(11-20) CdMgTe2 surface (P3m1, #156), 6.8 Å film by HSE06@PBE → computed VBM–CBM gap 3.0 eV
Ge2SSe, ultrathin sheet by HSE06 hybrid DFT → ionisation energy 4.6 eV
AlGa4InP6 (P3m1, #156), Fe at the Ga position (site 1 of 4), 1 in 12 by PBE0 → computed widest gap in the density of states around E_F 1.557 eV, computed E_gap (HOMO-LUMO) 1.557 eV, total spin magnetic moment of the cell 5 μ_B, maximum local spin moment 3.742 μ_B
YCaPS (Pmmm, #47), neutral Y vacancy defect, under -1.6% of biaxial strain in the (100) plane (on the ordered crystal's own axes), 32-atom cell, from the pure elements by DFT (PBE) (remark: doubtful: it includes the strain energy of another functional's geometry) → formation energy E_f 6.9 eV
β-Sn3N4 (P63/m), (0001) surface, 8.6 Å film by r2SCAN meta-GGA → EA 5.6 eV
Zn2GeSiN4 (P21, #4) by DFT-LDA → formation energy -0.9 eV atom⁻¹
(100) VTiGe2Si2 surface (C2, #5), 8.3 Å film by r2SCAN meta-GGA → work function 4.3 eV
ZnMgO2 (Amm2, #38), neutral O vacancy defect (site 1 of 6), 24-atom cell, from the pure elements by MACE-MPA-0 (machine-learned potential) → formation energy E_f 5.6 eV
Sr2BaO3 (P-3m1, #164) by MACE-MPA-0 (machine-learned potential) → mean atomic volume 19 Å^3/atom
SbVSe4 (P2/m) by PBE+D3(BJ) → lattice constant a 5.607 angstrom, length of lattice vector b 3.596 angstrom, c-axis lattice parameter 6.698 angstrom, D_calc 6.012 g cm⁻³, ∠(a, c) of the conventional cell 92.37 deg, average interlayer spacing 5.603 angstrom
ScInAl2O6 (R3) by DFT (PBEsol) → elastic stiffness coefficient c44 94.15 GPa, highest Γ-point phonon frequency of the simulation cell 683.6 cm^-1, Voigt-Reuss-Hill Poisson ratio ν_VRH 0.295, polycrystalline P-wave velocity 8.169 km/s, transverse sound velocity v_t of the polycrystalline aggregate 4.407 km/s, Debye temperature from elastic constants 673.3 K
Cr2Cl3Br3, sheet by r2SCAN meta-GGA → m_h* (harmonic average over directions) 5.655 m_e, maximum local spin moment 3.007 μ_B
NiCoSi4 (Pmmn, #59), Fe at the Co position, 1 in 4 by LAK → density of electronic states g(E) within roughly 0.4 eV on either side of the Fermi level 0.219 states/eV per atom
NaCrSe2 (R-3m), (11-20) surface, 7.4 Å film by DFT (PBEsol) → surface energy σ 0.7 J/m²
Al3NPAs (P3m1), (11-20) surface, 5.5 Å film by HSEsol → EA 4.4 eV
Nb5TaO15 (P1, #1) by DFT (PBEsol) (remark: doubtful) → CBM effective mass 1.99 m_e